Calculated properties

beta-Ga2O3 (space group C2/m), lithium-zinc pair (Li_Ga–Zn_Ga), charge 0, spin 1/2, on the Ga site with 4 O at a mean 1.84 Å and the Ga site with 4 O at a mean 1.84 Å, about C1 symmetry, nucleus: Ga with 6 O at 1.94 to 2.09 Å, 1.98 Å from the atom with the most spin; hybrid DFT (HSE06); quadrupole coupling eQVzz/h of ⁶⁹Ga: 11.5 MHz; field-gradient asymmetry η: 0.87; net spin on the atom (in its Voronoi cell): -0.005 electrons; net s spin on the atom (in its PAW sphere): -0.003 electrons; net p spin on the atom (in its PAW sphere): -0.005 electrons; net d spin on the atom (in its PAW sphere): 0.001 electrons
wurtzite GaN, iron-nitrogen pair (Fe_Ga–N_i), charge +1, spin 5/2, about C1 symmetry, nucleus: Ga with 4 N at 1.89 to 1.91 Å, 3.63 Å from the atom with the most spin; DD-PBE0 on HSE06 geometries (remark: a state with opposed spins is lower; not HSE06's ground state); quadrupole coupling eQVzz/h of ⁶⁹Ga: 46.1 MHz; net spin on the atom (in its Voronoi cell): -0.010 electrons